[r²SCAN] UB12 (Fm-3m): largest atomic moment = 0.92 μB, magnetisation = 0.00 T, size of the spin polarisation at Fermi level = 0.00 %, lead of parallel spins over the best other order = -18 meV per magnetic atom
[r²SCAN] LiPt8P2 (C2/m): density = 15.61 g/cm³, energy above competing phases = 30 meV/atom, cohesive energy = 5.30 eV/atom, states at Fermi level = 0.48 per eV per atom
[r2SCAN+rVV10] NaSb3O4Br2 (Amm2, orthorhombic): bulk modulus = 58 GPa
[r²SCAN] AlTi4N2 (Cmcm, orthorhombic), (130)-oriented surface: work function = 3.8 eV
[PBEsol, with HSE06's band energies] SnRbP (P63mc, hexagonal): acoustic phonons' share of the holes' resistance, to the nearest 5% = 20 %, momentum relaxation time of holes = 23 fs, hole mobility along c, where the crystal is tetragonal, trigonal or hexagonal = 210 cm²/(V s), hole mobility from full matrix elements, along the best axis = 210 cm²/(V s), size of the Seebeck coefficient with 10¹⁸ holes per cm³, by that model = 440 μV/K, holes' density-of-states mass on HSE06's bands = 0.84 mₑ
[ensemble Monte Carlo (on r2SCAN's valleys corrected by HSE06)] Zn2AgBO4 (Pmn21, orthorhombic), bands: hse06, direction: fastest, kelvin: 300, field: 100, length: 50: maximum drift velocity of electrons = 2.46 10⁷ cm/s, field at which electrons reach 90% of their maximum velocity = 320 kV/cm, drift velocity of electrons at 100 kV/cm = 1.11 10⁷ cm/s, mean energy of electrons at 100 kV/cm = 0.059 eV, mean velocity of electrons over their first 50 nm at 100 kV/cm = 1.04 10⁷ cm/s, electron mobility along the field by Monte Carlo = 200 cm²/(V s)
[r2SCAN+rVV10] InYSe3 (Pnma, orthorhombic): volume = 24 Å³ per atom
[r2SCAN+rVV10] PrP3O9·5H2O (P-1, triclinic): formation energy = -1.8 eV per atom
[HSE06 with spin-orbit coupling] Ga2SrAs2 (P21/c, monoclinic): excess of the least direct gap over the band gap by HSE06 with spin-orbit coupling = 0.24 eV, narrowing of HSE06's band gap by spin-orbit coupling = 0.01 eV
[r2SCAN+rVV10] CrV5 (Cmmm, orthorhombic), (120)-oriented surface: surface energy = 3.0 J/m²
[r²SCAN] Al4GaFe7 (Cm, monoclinic): density = 6.21 g/cm³, energy above competing phases = 61 meV/atom, cohesive energy = 4.31 eV/atom, states at Fermi level = 0.49 per eV per atom
[r2SCAN+rVV10] MnYGe (Pnma, orthorhombic): density = 6.05 g/cm³, energy above competing phases = 12 meV/atom, cohesive energy = 4.68 eV/atom, states at Fermi level = 0.50 per eV per atom